Simulation summary

## wurtzite-type GaN with lanthanum substituted on 33.3% of the cation sites, unstressed, disorder represented by a single Ga32La16N48 quasirandom cell
r²SCAN+rVV10 results
remark: not checked against measurements
static permittivity perpendicular to c (at fixed strain): 17.58
static permittivity along c (at fixed strain): 19.72

## bare (110) face of NiAl, C atom (bonded to 3 H and O; one of 4 alike) of intact adsorbed Ti(OMe)4, surface coverage 1.08 nm⁻²
PBEsol ΔSCF on r²SCAN+rVV10 geometries results
remark: not checked against measurements
core-level C 1s binding-energy shift (relative to C bonded to 3 H and O in gaseous Ti(OMe)4, after adding the adsorbate-free surface's work function): -0.80 eV

## *CH3C(C)NH2 → *CH2C(C)NH2 + *H over Co(0001)
harmonic transition-state theory on rev-vdW-DF2 results
remark: this method missed its lab check on barriers; the program warned about an electronic state
log10 of the forward rate constant in s⁻¹ (200 °C): 3.2
log10 of the forward rate constant in s⁻¹ (300 °C): 4.9
log10 of the forward rate constant in s⁻¹ (400 °C): 6.1
log10 of the backward rate constant in s⁻¹ (300 °C, per site at unit coverages): 4.3

## HfZrO4 (hafnium zirconate) (Pc), O–O complex (O(i)–O(i)), orthorhombic (polar), alternately stacked (001) planes of Hf and Zr, defect charge +2, first site: O–Hf 2.04–2.13 Å (×2) and O–Zr 2.17 Å (×1), second site: O–Zr 2.04–2.16 Å (×2) and O–Hf 2.13 Å (×1)
DFT (r2SCAN) results
remark: such values missed their lab check
initial-state O 1s binding-energy shift from the perfect crystal (one atom 2.9 Å from the defect's centre): 3.18 eV
initial-state O 1s binding-energy shift from the perfect crystal (one atom 3.0 Å from the defect's centre): 0.52 eV
initial-state O 1s binding-energy shift from the perfect crystal (one atom 3.1 Å from the defect's centre, the lower in value of 2 sorts there): 0.16 eV
initial-state O 1s binding-energy shift from the perfect crystal (one atom 3.1 Å from the defect's centre, the higher in value of 2 sorts there): 2.61 eV
initial-state O 1s binding-energy shift from the perfect crystal (one atom 3.3 Å from the defect's centre): 0.21 eV
initial-state O 1s binding-energy shift from the perfect crystal (one atom 3.9 Å from the defect's centre): 0.52 eV

## tetragonal P42/nmc phase of Hf0.5Zr0.5O2 with Gd (12.5% of cation sites) and Ge (6.25% of cation sites), charge-balanced by vacancies on 3.12% of the O sublattice, unstressed, disorder represented by a single Hf13Zr13Gd4Ge2O62 quasirandom cell
DFT (LDA) results
remark: the same calculation in r2SCAN+rVV10 missed its lab check
energy relative to the polar Pca21 phase: -54.2 meV per formula unit

## the gas-phase dissociation Ru(CO)3(N2) → Ru(CO)3 + N2
CCSD(T)//ωB97X-D3(BJ) results
remark: not checked against measurements; some of this molecule's thresholds have a large triples correction
bond dissociation energy at 0 K: 0.87 eV

## t-HfO2 (P42/nmc), εxx = εyy = -3% referred to the polar phase's (001) plane, this phase's own lowest-energy orientation
DFT (PBEsol) results
remark: the same calculation in r2SCAN+rVV10 missed its lab check
energy relative to the polar Pca21 film: 41.0 meV per formula unit

## the aqueous half-reaction [Sn(C2O4)(OH)2(H2O)2] + 2 H⁺ + 2 e⁻ ⇌ [Sn(C2O4)(H2O)2] + 2 H2O, ligand, in any protonation state: oxalate
r²SCAN-D4/SMD//B3LYP-D4 with 12 explicit outer waters results
remark: the method's mean absolute error on like measurements is 0.30 V
standard reduction potential vs SHE: 0.07 V

## polar orthorhombic (Pca21) HfO2 with Cr on 12.5% of the cation sites and compensating vacancies on 3.12% of the O sites, unstressed, disorder represented by a single Hf28Cr4O62 quasirandom cell
DFT (PBEsol) results
remark: not checked against measurements
mean optical permittivity: 5.37

## otherwise H-passivated Si(001)-(2×1) surface, band of the twist of SiH2 bonded to Cl and Si (one mode per cell) at the reacting site after the step SiH2Cl2(g) → SiH2Cl* + Cl* (at the two atoms of one dimer (bare Si and bare Si)), lateral cell size 2.4 nm²
rev-vdW-DF2 results
remark: the product may have lower forms
harmonic wavenumber: 662 cm-1

## yttrium- and hydrogen-doped tetragonal Hf0.5Zr0.5O2 (space group P42/nmc) with Y on 3.12% of the cation sites and H on 1.56% of the anion sites, unstressed, disorder represented by a single Zr16Hf15YO63H quasirandom cell
DFT (LDA) results
remark: not checked against measurements
shortest edge of the pseudocubic cell: 5.023 Å
middle edge of the pseudocubic cell: 5.025 Å
longest edge of the pseudocubic cell: 5.108 Å

## AlCl3(PH3)⁻(g) → AlCl3⁻(g) + PH3(g)
ωB97M-V//ωB97X-D3(BJ) results
remark: not checked against measurements
dissociation energy at 0 K: 0.15 eV